Computed values

PET-MAD-S 1.6 (machine-learned potential) gives SnHgZn₂S₄ in No. 121 ((001) biaxial strain, ε = -3%) an energy relative to the unstrained structure of 6.473 meV atom⁻¹ and a mean in-plane stress (negative in compression) of -1.485 GPa.
PET-OMAD-S (machine-learned potential) gives Mg₂Ni₂Si₃ in No. 12 (under uniaxial strain of -2% in the [100] direction) an energy relative to the unstrained structure of 3.059 meV atom⁻¹ and a longitudinal stress in uniaxial tension (+) or compression (−) of -3.574 GPa.
PET-MAD-S 1.6 (machine-learned potential) predicts that YNiSb in No. 216 ((001) biaxial strain, ε = -1.6%) has an energy relative to the unstrained structure of 7.392 meV atom⁻¹ and a mean in-plane stress (negative in compression) of -3.659 GPa.
PET-MAD-S 1.6 (machine-learned potential) gives Ba₂SnIn in No. 8 (under uniaxial strain of -4.5% in the [100] direction, other dimensions fixed) an energy relative to the unstrained structure of 12.24 meV atom⁻¹ and a longitudinal stress in uniaxial tension (+) or compression (−) of -2.002 GPa.
r²SCAN gives MgZnCo4S8 in F-43m (-3% biaxial strain in the (111) plane, other dimensions held) an energy relative to the unstrained structure of 26.81 meV atom⁻¹ and a mean in-plane stress (negative in compression) of -9.222 GPa.
PET-MAD-S 1.6 (machine-learned potential) gives Zr5Se4 in I4/m (+1% uniaxial strain along [110]) an energy relative to the unstrained structure of 0.768 meV atom⁻¹ and a longitudinal stress in uniaxial tension (+) or compression (−) of 1.100 GPa.
GGA-PBEsol gives Y2Au3Si in Pmm2 (+1.5% biaxial strain in the (100) plane, other dimensions held) (remark: doubtful) an energy relative to the unstrained structure of 9.267 meV atom⁻¹.
r²SCAN gives Cd₂SnPbPAs₃ in No. 1 ((001) biaxial strain, ε = +1%) an energy relative to the unstrained structure of 1.067 meV atom⁻¹ and a mean in-plane stress (negative in compression) of 0.652 GPa.
GGA-PBEsol predicts that V3Ta5 in P4/mmm (-1% biaxial strain in the (001) plane) (remark: doubtful) has an energy relative to the unstrained structure of 3.207 meV atom⁻¹.
EAM (force field) gives CoPt₄ in No. 139 ((001) biaxial strain, ε = +1.6%) an energy relative to the unstrained structure of 4.779 meV atom⁻¹ and a mean in-plane stress (negative in compression) of 3.266 GPa.
PET-OMat-S (machine-learned potential) predicts that La₂Fe₂O₃S₂ in No. 139 (under uniaxial strain of +2.4% in the [110] direction) has an energy relative to the unstrained structure of 4.481 meV atom⁻¹ and a longitudinal stress in uniaxial tension (+) or compression (−) of 3.590 GPa.
non-SCC DFTB (tight binding) gives beta-cristobalite SiO2 in I-42d (-1.2% biaxial strain in the (100) plane) an energy relative to the unstrained structure of 1.476 meV atom⁻¹ and a mean in-plane stress (negative in compression) of -1.407 GPa.
MACE-MPA-0 (machine-learned potential) predicts that Hf₃Ta₄TiSi₄ in No. 38 ((001)-plane biaxial strain: +2%, cell clamped out of plane) has an energy relative to the unstrained structure of 16.49 meV atom⁻¹ and a mean in-plane stress (negative in compression) of 7.408 GPa.
r²SCAN gives BaBi₂Al₂O₇ in No. 155 (under uniaxial strain of -3% in the [0001] direction) an energy relative to the unstrained structure of 4.097 meV atom⁻¹ and a longitudinal stress in uniaxial tension (+) or compression (−) of -2.263 GPa.
r²SCAN predicts that brookite TiO₂ in No. 61 (shear strain of +1.12% between the [001] and [010] directions) has an energy relative to the unstrained structure of 0.415 meV atom⁻¹ and a shearing stress (τ) of 1.113 GPa.
vdW-DF gives NbP₂ in No. 12 ((010) biaxial strain, ε = -3%) an energy relative to the unstrained structure of 33.34 meV atom⁻¹ and a mean in-plane stress (negative in compression) of -10.92 GPa.
PET-MAD-S 1.6 (machine-learned potential) gives Ti₂CuAl₂ in No. 107 ((001) biaxial strain, ε = -2%) an energy relative to the unstrained structure of 5.651 meV atom⁻¹ and a mean in-plane stress (negative in compression) of -3.228 GPa.
EAM (force field) gives PdCo₂Pt₅Ni₂ in No. 10 (under uniaxial strain of -2% in the [100] direction) an energy relative to the unstrained structure of 2.882 meV atom⁻¹ and a longitudinal stress in uniaxial tension (+) or compression (−) of -3.415 GPa.
GGA-PBEsol gives H₆InGaN₂F₆ in No. 8 ((001) biaxial strain, ε = -2%) an energy relative to the unstrained structure of 2.109 meV atom⁻¹ and a mean in-plane stress (negative in compression) of -1.283 GPa.
GGA-PBEsol gives Ba₂UP₂O₁₀ in No. 12 ((100) biaxial strain, ε = +2.25%) an energy relative to the unstrained structure of 3.796 meV atom⁻¹ and a mean in-plane stress (negative in compression) of 1.671 GPa.
GGA-PBEsol gives TiAu₄ in No. 87 ((001) biaxial strain, ε = -1%) an energy relative to the unstrained structure of 1.221 meV atom⁻¹ and a mean in-plane stress (negative in compression) of -0.950 GPa.
DFT-LDA predicts that SnGeSeTe in No. 6 ((001) biaxial strain, ε = -3%) (remark: doubtful: this method may have relaxed the cell to another structure than the given one) has an energy relative to the unstrained structure of 6.162 meV atom⁻¹ and a mean in-plane stress (negative in compression) of -1.372 GPa.
r²SCAN+rVV10 gives Pb₂CdBr₆ in No. 162 (under uniaxial strain of -1% in the [11-20] direction) an energy relative to the unstrained structure of 0.309 meV atom⁻¹ and a longitudinal stress in uniaxial tension (+) or compression (−) of -0.252 GPa.
GGA-PBEsol gives BaSr₃O₈ in No. 69 (under uniaxial strain of -3% in the [001] direction) an energy relative to the unstrained structure of 9.411 meV atom⁻¹ and a longitudinal stress in uniaxial tension (+) or compression (−) of -6.568 GPa.
MACE-MPA-0+D3(BJ) (machine-learned potential) predicts that Mg₇MnO₈ in No. 123 (under uniaxial strain of +0.5% in the [110] direction) has an energy relative to the unstrained structure of 0.198 meV atom⁻¹ and a longitudinal stress in uniaxial tension (+) or compression (−) of 1.302 GPa.
GGA-PBEsol gives YGaSnSi in No. 123 ((110) biaxial strain, ε = +1%) an energy relative to the unstrained structure of 1.699 meV atom⁻¹ and a mean in-plane stress (negative in compression) of 1.365 GPa.
GGA-PBEsol gives Cu₃Sn in No. 194 ((11-20) biaxial strain, ε = +1.2%) an energy relative to the unstrained structure of 1.473 meV atom⁻¹ and a mean in-plane stress (negative in compression) of 1.549 GPa.
SevenNet-0 (machine-learned potential) predicts that HfZr₂PtAu₂Al₃ in No. 38 ((001)-plane biaxial strain: -4.5%, cell clamped out of plane) has an energy relative to the unstrained structure of 77.21 meV atom⁻¹ and a mean in-plane stress (negative in compression) of -16.64 GPa.
MACE-MPA-0 (machine-learned potential) gives CuZn₂P₂O₈ in No. 2 ((100)-plane biaxial strain: -3.6%, cell clamped out of plane) an energy relative to the unstrained structure of 17.40 meV atom⁻¹ and a mean in-plane stress (negative in compression) of -7.324 GPa.
r²SCAN predicts that RuCo₂NiAl₄ in No. 123 ((100)-plane biaxial strain: +2.4%, cell clamped out of plane) (remark: doubtful) has an energy relative to the unstrained structure of 17.89 meV atom⁻¹ and a mean in-plane stress (negative in compression) of 9.293 GPa.
PET-MAD-S 1.6 (machine-learned potential) gives NaLiGeTeO6 in R3 (+2% biaxial strain in the (0001) plane, other dimensions held) an energy relative to the unstrained structure of 9.991 meV atom⁻¹ and a mean in-plane stress (negative in compression) of 6.551 GPa.
r²SCAN gives YRhH₆ in No. 166 (under uniaxial strain of -3% in the [0001] direction, other dimensions fixed) an energy relative to the unstrained structure of 3.531 meV atom⁻¹ and a longitudinal stress in uniaxial tension (+) or compression (−) of -4.271 GPa.